Simulation summary

crystal, case, functional, remark, "initial-state chemical shift of the Ga 2p binding energy with respect to the defect-free host, averaged over 3 atoms located 2.3 Å from the center of the defect [eV]", "initial-state chemical shift of the Ga 2p binding energy with respect to the defect-free host, averaged over 3 atoms located 2.6 Å from the center of the defect [eV]", "initial-state chemical shift of the Ga 2p binding energy with respect to the defect-free host, averaged over 2 atoms located 3.8 Å from the center of the defect [eV]"
wurtzite gallium mononitride, "Be_{i} defect, in the q = +2 charge state", DFT (r2SCAN), "such values missed their lab check, which had only other elements", 1.35, 1.00, 1.05